Simulation summary

rev-vdW-DF2 with HSE06 band edges predicts that Co incorporated on the Al sublattice in YAl₃N₄ in Cm (ordered compound, not a random alloy, Wyckoff site 2a, 4 × N at d_avg = 1.96 Å, Δμ_i = 0 for every element i (relative to the pure element)) (remark: not checked against measurements) has a formation energy with Fermi level in mid gap of 4.34 eV and a most stable charge with Fermi level in mid gap of 0.00 e. DFT-HSE06 gives the Ru interstitial in Si (charge +1, spin 1/2, about D2d symmetry, nucleus: Si with 4 Si at 2.33 to 2.40 Å and 1 Ru at 2.44 Å, 2.44 Å from the atom with the most spin, mean of 4 alike) (remark: the isotropic part lacks core polarization) an isotropic ²⁹Si hyperfine coupling a of -8.82 MHz and an axial ²⁹Si hyperfine coupling b (A∥ = a + 2b) of -8.53 MHz. PBE0-D3(BJ)//ωB97X-D3(BJ) predicts that the gas-phase dissociative ionization e⁻ + PO → P + O⁺ + 2 e⁻ (remark: not checked against measurements) has a thermochemical threshold energy at 0 K of 19.78 eV. B2GP-PLYP-D3(BJ)//ωB97X-D3(BJ) predicts that gaseous TaO(OH) (name: hydroxooxotantalum) has an electronic energy of the triplet relative to the singlet of 0.30 eV. PBE0-D3(BJ)/SMD//B3LYP-D4 gives the Si-N bond-breaking reaction in wet etching of silicon nitride by aqueous HF plus H₃O⁺ (cluster model Si(NH₂)₃-NH₂) (3 additional explicit water molecules, 1 M preassociated etchant, alternative associative pathway, not the lowest path found) (remark: this method missed its lab check; ωB97M-V's Si-N barriers are far below those from measured etch rates) a Gibbs energy barrier at 25 °C (largest rise from the reactants or any minimum reached first) of 37.4 kJ/mol. DFT-r2SCAN predicts that RuAl in Pm-3m (hydrostatic tensile loading) (remark: run without spin, though a magnetic state lies lower at the highest stress; past the first instability in r2SCAN) has a distance between the Ru-Al neighbours that the load stretches most (at 12% mean linear strain) of 2.891 Å, a distance between the Ru-Al neighbours that the load stretches most (at 14% mean linear strain) of 2.943 Å, a distance between the Ru-Al neighbours that the load stretches most (at 16% mean linear strain) of 2.995 Å, a distance between the Ru-Al neighbours that the load stretches most (at 18% mean linear strain) of 3.046 Å and a distance between the Ru-Al neighbours that the load stretches most (at 20% mean linear strain) of 3.098 Å. r2SCAN on r2SCAN+rVV10 geometries predicts that V-doped 2H-MoS₂ (P63/mmc, 12.5% of Mo sites substituted, 2.3×10²¹ cm⁻³) (neutral dopants periodically arranged in the layered bulk, cell fixed to the undoped r2SCAN+rVV10 one, spin-orbit interaction omitted) (remark: not checked against measurements) has a dopant scattering potential for holes (rms matrix element times cell volume, between states 1.14 Å⁻¹ apart and 0.90 eV from the band edge) of 63 eV Å³. PBEsol on r2SCAN geometries predicts that Mg incorporated on the Ti sublattice in TiC in Fm-3m (remark: not checked against measurements) has a solution energy (against bulk Mg and bulk Ti) of 4.84 eV. ωB97M-V/C-PCM//B3LYP-D4 predicts that the conversion of HF and SiH₂(OH)(SiH₂SiH₃) to SiH₂F(OH) and Si₂H₆ in an aqueous medium (un-ionized molecules at 1 M in pure water, without explicit solvation) (remark: checked against only a few measurements) has a Gibbs energy of reaction at 25 °C of -150.9 kJ/mol. one-shot HSE06 on r2SCAN+rVV10 orbitals and geometries gives an unsupported 6-cation-layer Hf₀.₅Zr₀.₅O₂ (001) slab cleaved from the tetragonal P42/nmc phase (orientation given for a 3.6 Å × 3.6 Å × 5.2 Å cell, alternating hafnium and zirconium planes, biaxial strain ε = -1.5%, bare surfaces) (remark: not checked against measurements; the k-mesh can miss a band edge) an ionisation energy (mean of both faces) of 8.59 eV, an electron affinity (mean of both faces) of 3.14 eV and a theoretical band gap (counting any surface states) of 5.5 eV. DFT-r2SCAN predicts that an O atom (bonded to 3 Ga; 3.06 Å from the defect) at an O vacancy holding one H (charge -1; as H on metal; the missing O was bonded to 3 Ga; nearest metals Ga at 2.1 Å, Ga at 2.2 Å, Ga at 2.3 Å, Ga at 3.1 Å and Ga at 3.7 Å) in amorphous ternary oxide containing indium and gallium in a mole ratio of 1 to 5 (remark: not checked against measurements; a learned potential made the glass; metals trap two of the electrons, and in HSE06 such forms are almost never as stable as charge +1; includes a lasting rearrangement of the glass; without the cell's charged background, about 0.2 eV higher per unit of positive charge; with the core hole its sign may differ) has an initial-state O 1s binding-energy shift (relative to its element's mean in the defect-free film) of 0.00 eV and an initial-state O 1s binding-energy shift (relative to the same atom without the defect) of -0.20 eV. r2SCAN molecular dynamics gives the C primary knock-on atom (PKA) in SiC in P6₃mc (4H stacking, struck atom on one of the non-equivalent sites with 4 Si first neighbours, 0 K cell of 192 atoms, knocked towards a bonded neighbour approx. 3° from head-on, 3° from a first-neighbour direction, polar angle 68° from c, Si atom 1.9 Å ahead along the recoil line and 0.1 Å off it, individual trajectory with 42.8 eV initial kinetic energy) a potential energy over the perfect crystal's (at 24.45 fs) of 21.80 eV, a potential energy over the perfect crystal's (at 36.17 fs) of 32.55 eV, a potential energy over the perfect crystal's (at 55.23 fs) of 32.27 eV, a potential energy over the perfect crystal's (at 80.17 fs) of 29.82 eV, a potential energy over the perfect crystal's (at 121.24 fs) of 29.09 eV and a potential energy over the perfect crystal's (at 181.43 fs) of 27.62 eV. PBEsol at r2SCAN's lattice predicts that the H interstitial neighboring Cu incorporated on the Zn sublattice in ZnO (charge +1, Cs symmetry, local vibrational mode: the 3rd highest of 4, a bend or wag of H across its bond to O) has a harmonic wavenumber of 684 cm-1. PBEsol + Boltzmann transport with electron-phonon scattering predicts that PdIn in Pm-3m (remark: the same calculation in r2SCAN missed its lab check) has a phonon-limited resistivity at 295 K of 12.1 μΩ cm and an electron mean free path at 295 K, as ρλ over the phonon-limited resistivity of 7.34 nm. HSE06 on r2SCAN geometries predicts that an O atom (bonded to 1 In, 1 Ga and 1 Zn; 3.65 Å from the defect) at an O vacancy (charge 0; the missing O was bonded to 1 In, 1 Ga and 1 Zn; nearest metals Ga at 1.5 Å, Zn at 1.8 Å, In at 1.8 Å, In at 3.4 Å and Zn at 3.4 Å) in a-InGaZnO₄ cooled at a rate of 3 × 10¹² K/s (remark: such values missed their lab check; a learned potential made the glass) has a quadrupole coupling C_Q of ¹⁷O of 3.56 MHz. r2SCAN+rVV10 gives the Al(111) surface carrying 4.8 adsorbed iodine atoms per nm², with no termination before adsorption (0.83 nm² surface cell) a mean Bader charge (added I bonded to 1 Al) of -0.68 e and a mean I-Al bond length (added I bonded to 1 Al) of 2.606 Å. r2SCAN+rVV10 gives the reaction [C4H9S]* + Mo(PhEt)2 → [C4H9S]Mo(PhEt)* + PhEt (Mo(PhEt)2 = bis(ethylbenzene)molybdenum) at a full inhibitor layer of butanethiol (bound by BuSH → C4H9S* + ½ H2; 5.6 per nm²), less one molecule per cell, on bare TiN(100) surface (1.78 nm² supercell) (remark: not checked against measurements; a structure isn't fully relaxed; from a constrained structure, not a true saddle; the reference layer relaxed to a lower form) a transition-state energy (relative to the separated reactants) of 2.73 eV. ωB97M-V//ωB97X-D3(BJ) gives gaseous GaHFCl (name: chlorofluorohydridogallium) a vertical ionization energy of 12.02 eV. harmonic transition-state theory on optB88-vdW//rev-vdW-DF2 gives the H-transfer step from adsorbed Mo(C₂H₅)F₄ to the Mo(110) surface, Mo(C₂H₅)F₄* → Mo(C₂H₄)F₄* + H* (remark: the same calculation in rev-vdW-DF2 missed its lab check on barriers) a log10 of the forward rate constant in s⁻¹ (200 °C) of 8.0, a log10 of the forward rate constant in s⁻¹ (300 °C) of 8.9, a log10 of the forward rate constant in s⁻¹ (400 °C) of 9.5 and a log10 of the backward rate constant in s⁻¹ (300 °C, per site at unit coverages) of 2.0. ωB97M(2)//PBE0-D3(BJ) predicts that gaseous Mo(OEt)4 has an energy of the broken-symmetry singlet relative to the triplet of 12.1 kJ/mol. PBEsol (partly with r2SCAN force constants) + T-matrix and Boltzmann transport predicts that Sc on a lattice site in C in Fd-3m (defect charge +1, carrier-phonon scattering not included) (remark: the same calculation in r2SCAN missed its lab check on dopants that give free carriers; rough, as it's largely extrapolated to long waves; rough, as its electronic state depends on the k-points; rough, as it relaxed to another structure than r2SCAN's; that move may be an artifact of one k-point; rough, as its distortion may be an artifact of one k-point) has a lattice thermal conductivity at 300 K (1e21 defects/cm³) of 144 W/(m K). LAK on r2SCAN geometries predicts that an In atom (neighbours O at 2.11, 2.16, 2.19, 2.20, 2.26 and 2.37 Å; nearest metal Zn at 2.92 Å; 5.16 Å from the defect) at an O vacancy (charge +1; the missing O was bonded to 2 In and 2 Zn; nearest metals Zn at 1.9 Å, In at 2.0 Å, In at 2.1 Å, Zn at 2.3 Å and Zn at 3.1 Å) in amorphous ternary oxide containing indium and zinc in a mole ratio of 1 to 1 (remark: not checked against measurements; a learned potential made the glass; it may ionize in a larger cell; the isotropic part lacks core polarization; this form is never the stable one in HSE06) has an isotropic ¹¹⁵In hyperfine coupling of 73.0 MHz, a principal ¹¹⁵In hyperfine value (smallest in size) of 71.0 MHz, a principal ¹¹⁵In hyperfine value (middle in size) of 71.0 MHz and a principal ¹¹⁵In hyperfine value (largest in size) of 76.0 MHz. HSE06-D3(BJ)//r2SCAN+rVV10 with a ωB97M-V cluster correction predicts that the etch step (*O)2SiF2 + PF5(g) → (*O)SiF3 + *OPF4 (PF5 breaking the Si-O back bond; once the site has reacted with 1 HF) on (101) surface of α-cristobalite SiO₂ with a single-silanol density of 4.9 nm⁻² (1.63 nm² surface cell) (remark: r2SCAN+rVV10 missed its lab check on barriers; a barrierless path may exist) has an activation barrier (from the adsorbed state) of 1.52 eV, a transition-state energy (relative to the separated reactants) of 1.24 eV, a reverse barrier of 0.87 eV and an overall barrier (largest rise from any state to a later one) of 1.52 eV. PBEsol + Landauer transport predicts that P at the Σ7 (321) symmetric tilt boundary with a [-111] tilt axis in bcc tungsten (solute in interstitial positions, 1.06 per nm² of boundary area) (remark: the same calculation in r2SCAN missed its lab check on pure metals' clean boundaries; may not be converged) has a specific resistance added to the clean boundary's of 0.090 fΩ m², a specific resistance of 1.19 fΩ m², a mean electron reflection probability of 52.1 % and a Landauer conductance per area of 0.4377 ×10¹⁵ S/m². DD-r2SCAN predicts that a vacant N site neighboring a Si-on-N antisite defect in β-Si₃N₄ in P6₃/m (3-fold Si-coordinated N site (mean distance 1.73 Å) and 3-fold Si-coordinated N site (mean distance 1.74 Å), total magnetic moment 1 μB for q = +3 and 0 μB for q = +2) (remark: the pair isn't bound at some charges) has a transition level above valence band (+3/+2) of 0.65 eV and a transition level below conduction band (+3/+2) of 6.30 eV. harmonic transition-state theory on r2SCAN+rVV10//rev-vdW-DF2 predicts that the reaction Ir(MeCp)(chd)* + O* → Ir(cyclo[C(CH2)CHCHCHCH])(chd)* + OH* on Ir(211) (chd: 1,3-cyclohexadiene) (remark: the same calculation in rev-vdW-DF2 missed its lab check on barriers; a pose with a barely broken bond is lower) has a log10 of the backward rate constant in s⁻¹ (300 °C, per site at unit coverages) of -15.5. DFT-r2SCAN predicts that tetragonal (P42/nmc) HfO2 with Si on 6.25% of the cation sites and uncompensated vacancies on 3.12% of the O sites (stress-free, one quasi-random Hf30Si2O62 cell) (remark: not checked against measurements; the tetragonal cell is distorted, and is tetragonal only on average; the cell is held, and may deform if free) has a mean optical permittivity of 4.99. r2SCAN + SOC + Boltzmann transport with a constant mean free path gives LuCu₂ in Imma (r2SCAN-relaxed structure, a < b < c) (remark: not checked against measurements) a transverse orbital magnetoresistance Δρ/ρ (averaged over three axes, with field times mean free path at 100 T nm) of 2.7 %, a transverse orbital magnetoresistance Δρ/ρ (averaged over three axes, with field times mean free path at 1000 T nm) of 63 %, a longitudinal orbital magnetoresistance Δρ/ρ (averaged over three axes, with field times mean free path at 100 T nm) of 1.2 % and a longitudinal orbital magnetoresistance Δρ/ρ (averaged over three axes, with field times mean free path at 1000 T nm) of 21 %. CCSD(T)//ωB97X-D3(BJ) predicts that the reaction CF₃COOH(g) → CF₃CO₂(g) + H(g) (parent molecule: trifluoroacetic acid) (remark: not checked against measurements) has a bond dissociation energy at 0 K of 4.82 eV. HSE06 ΔSCF on r2SCAN+rVV10 geometries predicts that a Hf atom (bonded to 4 Cl, and to F and O of the surface) of intact adsorbed HfCl4 on amorphous Al₂O₃ with 7.2 F atoms/nm² (coverage 0.90 × 10¹⁴ cm⁻²) (remark: not checked against measurements; one small patch, and a learned potential made the glass; the surface is metastable, as it has a lower form; at best metastable, as a reacted form is lower; less sure for a transition metal in a compound) has a core-level Hf 4f7/2 binding-energy shift (relative to Hf bonded to 4 Cl in gaseous HfCl4) of -0.94 eV. transition-state theory on optB88-vdW//r2SCAN+rVV10 (no better than guessing on published processes) predicts that the initial uptake of bis(ethylcyclopentadienyl)ruthenium after the inhibitor aniline (100 Pa; a full layer wherever it stays) on pristine Ru(0001) compared to a-Al₂O₃ with a surface OH density of 7.2 per nm² (precursor pressure of 10 Pa) (remark: r2SCAN+rVV10 missed its lab check on sticking probabilities; first steps on ideal surfaces, not a film's selectivity; one patch of a glass that a learned potential made; the limits are for a further step that takes 1 s or no time; the slab has a lower form; this approach missed its lab check on selectivity; uptake on Ru(0001) may be too high) has a lower limit of log10 of the uptake rate on Ru(0001) over that on Al2O3 (150 °C) of 0.0 and a upper limit of log10 of the uptake rate on Ru(0001) over that on Al2O3 (150 °C) of 14.1. r2SCAN+rVV10//rev-vdW-DF2 predicts that an adlayer of SiH3 on Ni/Si-terminated NiSi(111) (1.16 nm² cell) (remark: not checked against measurements) has a mean formation energy per adsorbate (6.9 per nm², against SiH4(g) and H2(g)) of -0.58 eV, a mean formation energy per adsorbate (7.8 per nm², against SiH4(g) and H2(g)) of -0.48 eV, a mean formation energy per adsorbate (8.6 per nm², against SiH4(g) and H2(g)) of -0.25 eV and a mean formation energy per adsorbate (10.4 per nm², against SiH4(g) and H2(g)) of 0.22 eV.